First-principles data

Task: estimate the r2SCAN+rVV10 result for the etch step (*O)2SiF2 + HF(g) + HF(g) → (*O)SiF3 + *OH + HF(g) (HF breaking the Si-O back bond, with a second HF as the proton's relay) on F-terminated α-quartz SiO2(0001) (9.7 F/nm²) (periodic slab with a lateral area of 1.44 nm²) (remark: not checked against measurements; a better way to the gas may need less).
Answer: desorption energy of the gas-phase product 0.36 eV